Computed values

| crystal | symmetry | case | method | remark | average electron effective mass [m0] |
|---|---|---|---|---|---|
| BrClCsF | P6_3mc | - | DFT-PBEsol | - | 1.03 |
| GaPtS | P2_1 | - | r2SCAN+SOC | doubtful | 0.68 |
| Al2K2SSeTe2 | C2 | - | DFT (r2SCAN) | - | 0.30 |
| Pb8S4Se3Te | - | ultrathin sheet | DFT-PBEsol | - | 0.14 |